Computed values

| formula | symmetry | system | theory | remark | result |
|---|---|---|---|---|---|
| CaTiO$_{3}$ perovskite (2 In_Ti + 1 O vacancy per 8 f.u.) | - | lowest-energy config. found, stress = 0, SG P1, pseudocubic a ≤ b ≤ c | LDA | not checked against measurements | lattice parameter a 3.800 Å; lattice constant b 3.826 Å; lattice constant c 3.842 Å; V per formula unit 55.84 Å3; mean angle subtended at a shared anion by adjacent octahedral cations 149.4 deg; maximum deviation from 90° of the angles between lattice vectors 1.6 deg |
| amorphous In-Ga-Zn oxide (In:Ga:Zn = 3:2:1) | - | O atom (bonded to 3 In and 1 Ga at 1.85 to 2.35 Å), defect-free, quenched sample 5 | r2SCAN with semicore states | such values missed their lab check; a learned potential made the glass | C_Q(¹⁷O) -2.72 MHz |
| interstitial In near the interface of amorphous SiO2 on amorphous InGaZnO4 (model 2) | - | 2.3 Å into the amorphous InGaZnO4 from interface 1, bonded to 4 O at charge +3 | HSE06 | one site in one model; the defect moves or rebonds away from this site | net magnetic moment (spin only) in charge state +3 0.00 μ_B; shortest bond distance from the In atom, to a neighbouring O, charge state +3 2.071 Å; net atomic charge on the In atom from IAO population analysis, charge state +3 1.25 e |
| surface step Ru(acac)3* → Ru(CH$_{3}$C(O)CHC(CH$_{2}$)O)(acac)2* + H* on a slab of Ru(0001) carrying 15.7 preadsorbed Si atoms per nm² | - | 1.59 nm² cell, acac: acetylacetonate | RPBE//rev-vdW-DF2 | the search may have missed a lower arrangement of the layer; it binds differently on the clean surface; the clean surface's cell may differ in width | change in apparent activation energy relative to the clean surface, both measured from the gas phase 0.26 eV |
| bare Cu(100) | - | Ti atom (in C6H18N3Ti; bonded to 3 N, and to 3 Cu of the surface) of the adsorbed product of the step Ti(NMe2)4 → Ti(NMe2)3* + NMe2*, coverage 0.99 per nm² | RPBE ΔSCF on r2SCAN+rVV10 geometries | its lab check passed, but had no case like this; its calibration, in a metal, may not carry over; the product may have lower forms; less sure for a transition metal in a compound | Ti 2p3/2 BE (vs. E$_{F}$, one-point calibration to experiment) 455.06 eV |
| GaP | - | Zn–N defect pair (Zn$_{\mathrm{Ga}}$–N$_{\mathrm{P}}$), charge -1, atom: Zn with 1 N at 2.13 Å and 3 P at 2.41 Å, part of the defect | PBEsol ΔSCF on r2SCAN geometries | such values missed their lab check, which had only other elements; one k-point can split like atoms by about 0.3 eV | Zn 2p core-level shift with respect to Zn_Ga in the -1 charge state 0.08 eV |
| In-Ga-Zn oxide (amorphous, 2:3:1 metal atomic ratio) | - | In atom (bonded to 6 O; 3.12 Å from the defect) at an O vacancy with one H 6.0 Å away (charge -1; as H on metal; the missing O was bonded to 1 In and 2 Ga; the metals nearest to the vacant site are In at 2.0 Å, Zn at 2.3 Å, Ga at 2.5 Å, Ga at 3.0 Å and In at 3.1 Å) | r²SCAN | such values missed their lab check, which had only other elements; a learned potential made the glass; it may ionize in a larger cell; metals trap two of the electrons, and in HSE06 such forms are almost never as stable as charge +1 | ¹¹⁵In quadrupolar coupling constant C_Q 226 MHz; η (EFG) 0.47 |
| bare Ge(100), with buckled dimers (p(2×2)) | - | Cl atom (in Cl3Ti; bonded to Ti; Cl-Ti 2.19 Å) of the adsorbed product of the step TiCl4 → TiCl3* + Cl*, coverage 0.78 per nm² | r2SCAN ΔSCF on r2SCAN+rVV10 geometries | not checked against measurements; the product may have lower forms | initial-state contribution to the chlorine 2p3/2 chemical shift from chlorine bonded to titanium in TiCl$_{4}$ vapour -0.11 eV |
| La-on-Si substitutional defect near the amorphous La$_{2}$O$_{3}$/amorphous SiO$_{2}$ heterointerface | - | 0.6 Å into the amorphous SiO2 from interface 1, at a site bonded to 4 O, Fermi level at the VBM of amorphous La2O3, against double hcp La and Si | r²SCAN | one site in one model; not checked against measurements | formation energy, charge state -1 1.49 eV |
| zircon-type HfSiO$_{4}$ | - | vacancy–F defect pair (V$_{\mathrm{O}}$–F$_{\mathrm{O}}$), charge +3, atom: O with 2 Si at 1.70 to 1.72 Å and 2 Hf at 2.35 to 2.52 Å, 1.7 Å from the defect | PBEsol ΔSCF on r2SCAN geometries | such values missed their lab check | O 1s core-level shift relative to the perfect crystal 2.84 eV |
| h-BN | P63/mmc | Be on B's site next to Be on B's site, at the measured lattice, charge 0, spin 1, about C1 symmetry, nucleus: N with 2 B at 1.42 to 1.43 Å and 1 Be at 1.60 Å, 2.54 Å from the atom with the most spin | r2SCAN on HSE06 geometries | - | C$_{Q}$(¹⁴N) -1.33 MHz; spin density integrated over the atom's Voronoi cell 0.176 electrons |
| cubic Y2O3 | Ia-3 | F on O's site next to Si on Y's site, charge 0, on the Y site with 6 O at 2.25 to 2.33 Å, atom: F with 3 Y at 2.25 to 2.38 Å and 2 O at 2.82 to 2.83 Å, part of the defect | PBEsol ΔSCF on r2SCAN geometries | such values missed their lab check, which had only other elements | F 1s core-level shift with respect to F_O in the +1 charge state -0.94 eV |
| a shorted capacitor of wurtzite Al0.67Sc0.33N (0001) on W(110) and under Al(111) | - | 8 cation planes thick, ordered alloy with zigzag chains of the rarer cation, bcc W and fcc Al strained to fit the film, abrupt single-domain model, polarized away from the top interface | LDA on r2SCAN+rVV10 geometries | not checked against measurements; an electrode reconstructed | normal component of the electric field within the film (negative if directed against the polarisation) 2.6 MV/cm |
| Re monomer at a B step, the kind with triangular microfacets, on Re(0001) | - | - | r2SCAN+rVV10 | this method missed its lab check on metal adatoms | atomic adsorption energy at the ascending step edge, relative to the free atom (negative if bound) -7.068 eV |
| SiHCl$_{2}$ on CH$_{2}$CHCH$_{2}$-precovered (2.9 nm⁻²) Ni-terminated δ-Ni$_{2}$Si(100), b<a<c | - | 1.05 nm² surface supercell | RPBE//rev-vdW-DF2 | the same calculation in rev-vdW-DF2 missed its lab check on clean surfaces | ΔE$_{f}$ (vs. HCl(g), SiH$_{4}$(g), H$_{2}$(g)) -1.24 eV; adsorption energy relative to that on the clean surface (positive = destabilized) 1.08 eV |
| oxidative addition Ru(CO)$_{3}$(g) + GeH$_{4}$(g) → RuH(GeH$_{3}$)(CO)$_{3}$(g) | - | - | ωB97X-D3(BJ) | - | entropy of reaction at 298 K and 1 bar -146.4 J/(mol K); zero-point energy difference (products minus reactants) 7.5 kJ/mol |